DFT results

HSE06 on r²SCAN geometries gives an In atom (bonded to 5 O; to 6 O without the defect; 2.42 Å from the defect) at an O vacancy (charge 0; the missing O was bonded to 2 In and 1 Ga; nearest metals Ga at 1.5 Å, In at 1.8 Å, In at 2.4 Å, Zn at 3.2 Å and Zn at 3.2 Å) in a-InGaZnO4 (cooling rate 3 K/ps) (remark: such values missed their lab check, which had only other elements; a learned potential made the glass) a ¹¹⁵In quadrupolar coupling constant C_Q of 382 MHz.

HSE06 on r²SCAN geometries predicts that an In atom (bonded to 6 O; 3.68 Å from the defect) at interstitial H (charge -1; as a hydroxyl; nearest metals Zn at 2.4 Å, In at 2.6 Å, In at 2.6 Å, In at 3.0 Å and In at 3.0 Å) in In-Ga-Zn oxide (amorphous, 4:2:3 metal atomic ratio) (remark: such values missed their lab check, which had only other elements; a learned potential made the glass; it may ionize in a larger cell; metals trap two of the electrons, and in HSE06 such forms are almost never as stable as charge +1; includes a lasting rearrangement of the glass; the sign means little, as η is near 1) has a ¹¹⁵In quadrupolar coupling constant C_Q of -235 MHz.